r²SCAN predicts that a neutral N vacancy (site 1 of 2) in ScTi5N6 in C2/m (36-atom cell, from the pure elements) has a defect formation energy of 3.18 eV.
GGA-PBEsol predicts that a neutral Te vacancy (site 3 of 4) in Th7Te12 in P-6 (38-atom cell, Te-rich) has a defect formation energy of 3.09 eV.
GGA-PBEsol gives the neutral v$_\text{Rb}$ defect in RbLiCrO$_4$ in P31c, #159 (42-atom cell, from the pure elements) a defect formation energy of 5.37 eV.
HISS gives the neutral v$_\text{I}$ defect (site 2 of 2) in iodine in P2/c, #13 (32-atom cell, from the pure elements) (remark: doubtful: it includes the strain energy of another functional's geometry) a defect formation energy of 1.51 eV.
PET-OMAD-S (machine-learned potential) predicts that the neutral v$_\text{Nb}$ defect (site 3 of 5) in TiNb$_{14}$Al in P4/mmm, #123 (32-atom cell, from the pure elements) has a defect formation energy of 2.57 eV.
r2SCAN+SOC gives the neutral Sn$_\text{S}$ defect (next to 1 Cd and 5 Pb) in Pb$_6$CdSnS$_8$ in P2/m, #10 (32-atom cell, from the pure elements) (remark: doubtful: it includes the strain energy of another functional's geometry) a defect formation energy of 2.84 eV.
r2SCAN+SOC predicts that the neutral v$_\text{Mo}$ defect (site 1 of 2) in a sheet of MoReS$_4$ (36-atom cell, from the pure elements) (remark: doubtful: it includes the strain energy of another functional's geometry) has a defect formation energy of 4.83 eV.
GGA-PBEsol predicts that the neutral Au$_\text{Mg}$ defect in MgAuF$_5$ in P$\bar{1}$, #2 (28-atom cell, from the pure elements) has a defect formation energy of 8.66 eV.